DFT results

Crystal & Space group & Functional & Remark & Result \\
\hline
Al3PAsSb & P3m1, trigonal & PET-MAD-S 1.6 (machine-learned potential) & - & G_VRH 36.96 GPa; Young's modulus E in the Hill approximation 93.17 GPa; stiffness matrix element C11 117.3 GPa; stiffness matrix element C12 40.20 GPa; stiffness matrix element C13 33.11 GPa; stiffness matrix element C33 135.8 GPa \\
La2FeNiO6 & R-3, rhombohedral & r²SCAN & doubtful & G_VRH 69.18 GPa; Young's modulus E in the Hill approximation 184.1 GPa; stiffness matrix element C11 277.0 GPa; stiffness matrix element C12 150.9 GPa; stiffness matrix element C13 118.7 GPa; stiffness matrix element C33 300.6 GPa \\
Na2PbOTe & P4/mmm, tetragonal & SevenNet-0 (machine-learned potential) & - & G_VRH 24.00 GPa; Young's modulus E in the Hill approximation 61.62 GPa; stiffness matrix element C11 72.34 GPa; stiffness matrix element C12 35.75 GPa; stiffness matrix element C13 26.95 GPa; stiffness matrix element C33 106.6 GPa \\
SrAu4In & F-43m, cubic & PET-OMat-S (machine-learned potential) & - & G_VRH 14.55 GPa; Young's modulus E in the Hill approximation 41.13 GPa; stiffness matrix element C11 91.52 GPa; stiffness matrix element C12 72.43 GPa; stiffness matrix element C44 19.31 GPa; VRH Poisson's ratio 0.413 \\
BeCd2Se3 & P3m1, trigonal & PET-OMat-S (machine-learned potential) & - & G_VRH 17.80 GPa; Young's modulus E in the Hill approximation 47.76 GPa; stiffness matrix element C11 68.47 GPa; stiffness matrix element C12 36.48 GPa; stiffness matrix element C13 36.46 GPa; stiffness matrix element C33 103.7 GPa \\
Sr2PdSe & R-3m, rhombohedral & MACE-MPA-0 (machine-learned potential) & - & G_VRH 19.29 GPa; Young's modulus E in the Hill approximation 48.60 GPa; stiffness matrix element C11 58.55 GPa; stiffness matrix element C12 18.19 GPa; stiffness matrix element C13 23.66 GPa; stiffness matrix element C33 55.46 GPa \\
ZnIn2ZrN4 & I-4, tetragonal & GGA-PBEsol & - & G_VRH 47.39 GPa; Young's modulus E in the Hill approximation 128.1 GPa; stiffness matrix element C11 183.5 GPa; stiffness matrix element C12 126.5 GPa; stiffness matrix element C13 125.1 GPa \\
HfZrPd2Cu2Al2 & P-4m2, tetragonal & PET-OMAD-S (machine-learned potential) & - & G_VRH 30.18 GPa; Young's modulus E in the Hill approximation 84.58 GPa; stiffness matrix element C11 189.2 GPa; stiffness matrix element C12 109.1 GPa; stiffness matrix element C13 129.2 GPa; stiffness matrix element C33 169.3 GPa \\
Pd3MgCu2 & P-3m1, trigonal & EAM (force field) & doubtful: it relaxed to a cell whose proportions differ from the given one's by over 8% & G_VRH 31.22 GPa; Young's modulus E in the Hill approximation 86.54 GPa; stiffness matrix element C11 188.9 GPa; stiffness matrix element C12 108.2 GPa; stiffness matrix element C13 83.48 GPa; stiffness matrix element C33 209.7 GPa \\
NbRu4Zn2Ge & P4/mmm, tetragonal & PET-OMat-S (machine-learned potential) & - & G_VRH 84.09 GPa; Young's modulus E in the Hill approximation 222.2 GPa; stiffness matrix element C11 322.7 GPa; stiffness matrix element C12 137.7 GPa; stiffness matrix element C13 160.2 GPa; stiffness matrix element C33 306.5 GPa \\
Mg3AlGaSe6 & R3m, rhombohedral & GGA-PBEsol & - & G_VRH 14.28 GPa; Young's modulus E in the Hill approximation 39.24 GPa; stiffness matrix element C11 71.69 GPa; stiffness matrix element C12 40.29 GPa; stiffness matrix element C13 38.39 GPa \\
Fe2SnPb & Imm2 & SevenNet-l3i5 (machine-learned potential) & - & G_VRH 35.92 GPa; Young's modulus E in the Hill approximation 94.29 GPa; highest phonon frequency at q = 0 for the cell used in the calculation 227.2 cm⁻¹; ΔH_mix relative to FeSn (P6/mmm) and FePb (P6/mmm) -15.83 meV per atom; VRH Poisson's ratio 0.312; longitudinal acoustic velocity (polycrystalline average) 3.749 km/s \\
MgPbF6 & Fm-3m, cubic & GGA-PBEsol & - & G_VRH 31.99 GPa; Young's modulus E in the Hill approximation 83.18 GPa; stiffness matrix element C11 171.5 GPa; stiffness matrix element C12 18.25 GPa; stiffness matrix element C44 16.17 GPa \\
In2Al2AsSb3 & P-4m2 & DFT-LDA & - & G_VRH 27.36 GPa; Young's modulus E in the Hill approximation 70.55 GPa; stiffness matrix element C11 99.03 GPa; stiffness matrix element C12 26.91 GPa; stiffness matrix element C13 43.29 GPa \\
VAs4 & C2/c & PET-OMat-S (machine-learned potential) & - & G_VRH 45.89 GPa; Young's modulus E in the Hill approximation 113.8 GPa; VRH Poisson's ratio 0.240; longitudinal acoustic velocity (polycrystalline average) 4.787 km/s; aggregate shear-wave velocity V_S 2.799 km/s; elastic-constant Debye temperature T_D 341.1 K \\
Ba2MgCu & R3m & MACE-MPA-0 (machine-learned potential) & - & G_VRH 5.62 GPa; Young's modulus E in the Hill approximation 14.18 GPa; stiffness matrix element C11 18.56 GPa; stiffness matrix element C12 7.34 GPa; stiffness matrix element C13 5.17 GPa; stiffness matrix element C33 17.08 GPa \\